Calculated properties

H2 adsorbed on Mo(110)
functional: detailed balance with unit sticking on optB88-vdW//rev-vdW-DF2
remark: the same calculation in rev-vdW-DF2 missed its lab check on binding energies
desorption rate constant at 200 °C, log10(k/s⁻¹): 11.0
desorption rate constant at 300 °C, log10(k/s⁻¹): 11.6
desorption rate constant at 400 °C, log10(k/s⁻¹): 11.9

dissociative electron capture by gaseous GeH2(C2H4) to form the GeH2⁻ anion and neutral C2H4
functional: PBE0-D3(BJ)//ωB97X-D3(BJ)
remark: not checked against measurements
Eth (thermochemical, 0 K): -0.24 eV